Calculated properties

r2SCAN+U gives monoclinic VO2F (P2_1/m, no. 11) (no spin) a density ρ of 3.38 g cm⁻³.